Computed values

r2SCAN+SOC run on RbTlI2 [R3m] finished: mean atomic volume = 47.1 A^3/atom
HSE03 run on AlIn2Se2S2 [C2/m] finished: mean atomic volume = 22.1 A^3/atom
HISS run on ZrNbPd2Ga2 [Pm] finished: mean atomic volume = 16.1 A^3/atom
DFT-PBEsol run on AgLiZnTe2 [P3m1] finished: mean atomic volume = 23.7 A^3/atom